Computed values

We ran r²SCAN on SnMnBO4 (Pnma) and found that its magnetic moment is 0.57 μB per atom.
We ran AM05 on wurtzite MnO (P63mc) (spins ferromagnetic) and found that its magnetic moment is 2.50 μB per atom.
When V3Fe3Co2 (P-4m2) is calculated with DFT-LDA, the magnetic moment is 0.95 μB per atom.
When manganese sulfide (R-3m) (under biaxial strain of -3.6% in the (0001) plane, other dimensions fixed) is calculated with DFT-LDA, the magnetic moment is 0.00 μB per atom.